Calculated properties

The neutral Pt_Fe defect (site 3 of 3) in Fe14CoPt (space group Pm-3m) (32-atom supercell, referenced to the pure elements) was studied in r2SCAN+rVV10 (remark: doubtful: it includes the strain energy of another functional's geometry), where its formation energy equals -0.9 eV. The neutral V_Al defect in Sc2FeAl4Si2 (space group I4/mmm) (36-atom supercell, referenced to the pure elements) was studied in hybrid DFT (HSE06) (remark: doubtful: it includes the strain energy of another functional's geometry), where its formation energy equals 2.5 eV. Within AM05, the neutral Ga_i defect in ScRhGaAl4 (space group P4/mmm) (28-atom supercell, referenced to the pure elements) (remark: doubtful: it includes the strain energy of another functional's geometry) is found to have a formation energy of 1.4 eV. Within hybrid DFT (HSE06), the neutral V_P defect (next to 1 Al and 3 In) in In4Ga3AlP8 (space group Cm) (32-atom supercell, referenced to the pure elements) (remark: doubtful: it includes the strain energy of another functional's geometry) is found to have a formation energy of 2.8 eV. A neutral Ga-on-Ti antisite in Ti3Ir2Ga3 (space group P-62m) (24-atom cell, from the pure elements) was studied in r2SCAN+SOC (remark: doubtful: it includes the strain energy of another functional's geometry), where its formation energy equals 1.5 eV. A neutral O vacancy (next to 1 Ta) in La6TaO12 (space group R-3) (38-atom cell, from the pure elements) was studied in DFT (r2SCAN), where its formation energy equals -0.2 eV. Within hybrid DFT (HSE06), the neutral I_Te defect in BaTeI (space group C2/m) (30-atom supercell, referenced to the pure elements) (remark: doubtful: it includes the strain energy of another functional's geometry) is found to have a formation energy of 0.1 eV. Within r2SCAN+SOC, a neutral C vacancy (next to 1 Hf and 5 Ta) in HfTa3C4 (space group I4/mmm) (32-atom cell, from the pure elements) (remark: doubtful: it includes the strain energy of another functional's geometry) is found to have a formation energy of 1.0 eV. The neutral P_Sb defect (next to 3 Ga and 1 In) in In2Ga3P3Sb2 (space group Cm) (30-atom supercell, referenced to the pure elements) was studied in MACE-MPA-0 (machine-learned potential), where its formation energy equals -0.6 eV. Within vdW-DF-cx, a neutral Hg vacancy in HgBa2CuO4 (space group P4/mmm) (32-atom cell, from the pure elements) (remark: doubtful: it includes the strain energy of another functional's geometry) is found to have a formation energy of 1.9 eV. The neutral H_i defect in CrI3 (chromium triiodide) (space group P-31m) (supercell size: 24 atoms, chemical potential limit: Cr-rich) was studied in HSE06+D3(BJ) (remark: doubtful: it includes the strain energy of another functional's geometry), where its formation energy equals 1.3 eV. Within GAM, the neutral V_Cu defect in BaCu2Si (space group R-3m) (32-atom supercell, referenced to the pure elements) (remark: doubtful: it includes the strain energy of another functional's geometry) is found to have a formation energy of 0.8 eV. The neutral Y_Ca defect in CaY2Al9 (space group R-3m) (48-atom supercell, referenced to the pure elements) was studied in DFT (r2SCAN), where its formation energy equals -0.4 eV. The neutral S_W defect (next to 6 S) in WSTe (space group P-6m2) (24-atom supercell, referenced to the pure elements) was studied in HSE06+D3(BJ) (remark: doubtful: it includes the strain energy of another functional's geometry), where its formation energy equals 4.9 eV. Within DFT-PBEsol, the neutral V_Ag defect (11-fold site) in Ni4Ag3In3 (space group P-3m1) (30-atom supercell, referenced to the pure elements) is found to have a formation energy of 1.2 eV. The neutral Li_i defect in ordered CdS0.5Se0.5 (space group Pm) (24-atom supercell, referenced to the pure elements) was studied in optPBE-vdW (remark: doubtful: it includes the strain energy of another functional's geometry), where its formation energy equals -0.4 eV. Within r2SCAN+SOC, a neutral Sc vacancy in ScHf2ZrN4 (space group P2/m) (32-atom cell, from the pure elements) (remark: doubtful: it includes the strain energy of another functional's geometry) is found to have a formation energy of 3.1 eV. Within SCAN+rVV10, the neutral Sc_Sb defect (site 3 of 3) in ScSb3Se6 (space group P1) (30-atom supercell, referenced to the pure elements) (remark: doubtful: it includes the strain energy of another functional's geometry) is found to have a formation energy of -4.1 eV. The neutral Cu_Te defect in CaLaCuSe2Te (space group Cmcm) (36-atom supercell, referenced to the pure elements) was studied in SG4 (remark: doubtful: it includes the strain energy of another functional's geometry), where its formation energy equals 4.0 eV. The neutral Rh_Ge defect (site 1 of 3) in La2Ir3RhGe4 (space group P-4m2) (30-atom supercell, referenced to the pure elements) was studied in SevenNet-l3i5 (machine-learned potential), where its formation energy equals 0.9 eV. Within DFT (r2SCAN), a neutral Ga interstitial in Ga6AlAs6Sb (space group R3m) (42-atom cell, from the pure elements) (remark: doubtful: it includes the strain energy of another functional's geometry) is found to have a formation energy of 2.8 eV. The neutral Ga_Mg defect in Mg2Ga5 (space group I4/mmm) (supercell size: 28 atoms, chemical potential limit: Mg-rich) was studied in SevenNet-0 (machine-learned potential), where its formation energy equals 0.6 eV. Within DFT (LDA), the neutral Te_Cd defect in CdZn3S2Te2 (space group Pm) (32-atom supercell, referenced to the pure elements) (remark: doubtful: it includes the strain energy of another functional's geometry) is found to have a formation energy of 2.1 eV. Within r2SCAN+D3(BJ), the neutral V_Cu defect in MgCu2Zn10 (space group P-1) (26-atom supercell, referenced to the pure elements) (remark: doubtful: it includes the strain energy of another functional's geometry) is found to have a formation energy of 0.8 eV. The neutral V_Ga defect (9-fold site) in Sr3Ga3Al2 (space group P2_1/m) (32-atom supercell, referenced to the pure elements) was studied in DFT (r2SCAN), where its formation energy equals 1.5 eV. Within revTPSS, the neutral V_Pd defect in Ca2PtPdSn4 (space group Amm2) (32-atom supercell, referenced to the pure elements) (remark: doubtful: it includes the strain energy of another functional's geometry) is found to have a formation energy of 1.9 eV. A neutral Al-on-Zr antisite (site 5 of 5) in Zr12AgAl3 (space group P4/mmm) (32-atom cell, from the pure elements) was studied in DFT (r2SCAN), where its formation energy equals -0.1 eV. Within MACE-MPA-0 (machine-learned potential), the neutral V_P defect (5-fold site) in PaP2 (protactinium diphosphide) (space group P4/nmm) (supercell size: 24 atoms, chemical potential limit: P-rich) is found to have a formation energy of 2.8 eV. The neutral V_In defect (site 5 of 6) in In6GaAlP8 (space group R3m) (48-atom supercell, referenced to the pure elements) was studied in DFT-PBEsol, where its formation energy equals 4.0 eV. Within MACE-MPA-0 (machine-learned potential), a neutral Hf vacancy (site 2 of 2) in Hf3TiN4 (space group P4/mmm) (32-atom cell, from the pure elements) is found to have a formation energy of 2.3 eV. The neutral H_i defect in Sc3Si5 (space group P31m) (supercell size: 24 atoms, chemical potential limit: Sc-rich) was studied in vdW-DF-C09 (remark: doubtful: it includes the strain energy of another functional's geometry), where its formation energy equals 0.1 eV. Within DFT (LDA), the neutral Co_Li defect in LiZrCoGe (space group F-43m) (32-atom supercell, referenced to the pure elements) is found to have a formation energy of 1.1 eV.